Simulation summary

At the PET-OMat-S (machine-learned potential) level, ordered Zr₀.₅Ti₁.₅Mn (P4/mmm) shows a stiffness matrix element C44 of 27.07 GPa, a Poisson's ratio (Voigt–Reuss–Hill average) of 0.357, a polycrystalline longitudinal elastic wave velocity v_l of 5.319 km s⁻¹, a v_t (polycrystal) of 2.508 km s⁻¹ and a Debye temperature Θ_D from the average sound velocity of 336.8 K.
At the r2SCAN+rVV10 level, the (110) surface of Rb2PdCl3I (Amm2) (8.2 Å film) shows a VBM depth below vacuum of 5.3 eV.
At the r2SCAN level, a B-for-Ge substitution (5-fold site) in orthorhombic CaGe₂O₅ (1 in every 8 substituted) shows a cell spin magnetic moment of 1 Bohr magnetons and a largest atomic spin magnetic moment of 0.449 Bohr magnetons.
According to HSE06, Ru₇Co (P6̄m2) has a calculated band gap E_g of 0.0 eV.
At the HSEsol level, the (1 1 0) facet of OsAl (Pm3̄m) (film 12.7 angstroms in thickness) (remark: doubtful: it includes the strain energy of another functional's geometry) shows a surface energy γ of 2.9 J m-2.
According to r2SCAN, a P-for-N substitution (site 7 of 8) in ordered In₀.₆₂₅Ga₀.₃₇₅N (Pm) (1 in every 16 substituted) has a calculated HOMO-LUMO energy gap ΔE_HL of 0.000 eV.
According to HSE06, a Ti-for-Cr substitution in Ca₂CrTaO₆ (C2/m) (1 in every 4 substituted) (remark: not the ground state; doubtful: the run may have ended in a false, metastable or unconverged electronic or spin state) has a calculated largest eigenvalue gap in the neighborhood of the Fermi level of 2.531 eV, a calculated HOMO-LUMO energy gap ΔE_HL of 1.118 eV and a cell spin magnetic moment of 8 Bohr magnetons.
According to HSE06, a neutral Ru-on-Bi antisite in Sc6RuBi2 (P-62m) (27-atom cell, from the pure elements) (remark: doubtful: it includes the strain energy of another functional's geometry) has a ΔE_f of 1.0 eV.
At the MACE-MPA-0 (machine-learned potential) level, a neutral O monovacancy (site 2 of 3) in BaO₆Br₂ (C2/c) (36-atom supercell, elemental reference states) shows a ΔE_f of 0.9 eV.
According to r2SCAN+rVV10, the (0 1 0) facet of MnBiO₄ (Cmmm) (film 10.1 angstroms in thickness) has a density of states N(E) averaged over approximately E_F ± 0.2 eV of 0.171 states/eV per atom, a near-E_F spin polarization of 85.47 % and a largest atomic spin magnetic moment of 2.998 Bohr magnetons.
At the HISS level, a (101̄0)-oriented film of Au₅Al (thickness ≈ 13 Å, indexed as {11-20} in the underlying hexagonal cell, Cu substituted for the outermost Au) shows a calculated band gap E_g of 0.0 eV.
According to r2SCAN, the (1 1 0) facet of Ag₉Cu (P4/m) (film 9.0 angstroms in thickness) (remark: doubtful: the cell, or its vacuum, may be too small for this result) has a vacuum work function of 4.2 eV.
At the r2SCAN+D3(BJ) level, a sheet of HfTe (P4/nmm) (1 layer) shows a ΔH_f of -0.7 eV/atom.
According to r2SCAN+SOC, Y₃Cu₇Zn₂ (C2/m) has a density of states N(E) averaged over approximately E_F ± 0.4 eV of 0.540 states/eV per atom.
At the PET-MAD-S 1.6 (machine-learned potential) level, PdNb₂Se₅S (Cm) (remark: doubtful: it includes the strain energy of another functional's geometry) shows a formation energy referenced to the C2/m phases of PdNb₂S₆ and PdNb₂Se₆ of -0.149 meV/atom.
According to HSE06, Be₃HgTe₄ (P4̄3m) has a Poisson's ratio (Voigt–Reuss–Hill average) of 0.265, a polycrystalline longitudinal elastic wave velocity v_l of 3.987 km s⁻¹, a v_t (polycrystal) of 2.255 km s⁻¹ and a Debye temperature Θ_D from the average sound velocity of 254.2 K.